First-principles data

When BaPtIn₃ (I4mm) is calculated with r2SCAN+D3(BJ), the density of states within about 0.2 eV of the Fermi energy is 0.461 states/eV per atom.
When Mn₃Ni₂ (Immm) is calculated with optB86b-vdW, the density of states within about 0.2 eV of the Fermi energy is 1.626 states/eV per atom and the maximum local spin moment is 0.000 Bohr magnetons.
We ran DFT (PBEsol) on Sc₂Si (Cmcm) (on the lattice of Y2Si) and found that its density of states within about 0.2 eV of the Fermi energy is 0.849 states/eV per atom.
When LiAl₂ (Fm-3m) is calculated with LAK, the density of states within about 0.2 eV of the Fermi energy is 0.332 states/eV per atom and the Fermi velocity averaged over the Fermi surface is 11.94 10⁵ m/s.
When Cu₄AgIn (C2/m) (on the lattice of Au4AgIn) is calculated with HISS+SOC, the density of states within about 0.2 eV of the Fermi energy is 0.250 states/eV per atom.
We ran DFT (r2SCAN) on KIn2 (Imma) and found that its density of states within about 0.2 eV of the Fermi energy is 0.572 states/eV per atom.
We ran PBEsol+U on Gd2B (R-3m) and found that its density of states within about 0.2 eV of the Fermi energy is 0.980 states/eV per atom, its Fermi velocity averaged over the Fermi surface is 2.647 10⁵ m/s, its spin polarisation in the vicinity of the Fermi level is -11.42 % and its maximum local spin moment is 7.102 Bohr magnetons.
We ran hybrid DFT (HSE06) on BaLa₂Cd (P4mm) and found that its density of states within about 0.2 eV of the Fermi energy is 1.172 states/eV per atom, its isotropic shear modulus μ (Hill approximation) is 12.92 GPa, its Young's modulus (Voigt–Reuss–Hill average) is 31.96 GPa, its elastic stiffness coefficient c11 is 39.18 GPa, its elastic stiffness coefficient c12 is 8.88 GPa and its elastic stiffness coefficient c13 is 14.83 GPa.
When Ba₂TiNbO₆ (Fm-3m) (at 6 GPa) is calculated with hybrid DFT (HSE06), the density of states within about 0.2 eV of the Fermi energy is 0.181 states/eV per atom.
We ran DFT (LDA) on SrLaAg₂Ge₂ (P-3m1) and found that its density of states within about 0.2 eV of the Fermi energy is 0.672 states/eV per atom.
We ran DFT (PBEsol) on MgSi2 (R-3m) and found that its density of states within about 0.2 eV of the Fermi energy is 0.273 states/eV per atom, its Fermi velocity averaged over the Fermi surface is 7.887 10⁵ m/s, its isotropic shear modulus μ (Hill approximation) is 38.17 GPa, its Young's modulus (Voigt–Reuss–Hill average) is 96.32 GPa, its elastic stiffness coefficient c11 is 143.1 GPa and its elastic stiffness coefficient c12 is 45.94 GPa.
When Ru₃ZnSi₂ (P4/mmm) is calculated with optB88-vdW, the density of states within about 0.2 eV of the Fermi energy is 0.625 states/eV per atom.